U3O8 (Cmmm, #65), C222 starting geometry by HSE12s (remark: doubtful: it includes the strain energy of another functional's geometry) -> energy relative to the Cmmm phase 0.01 meV/atom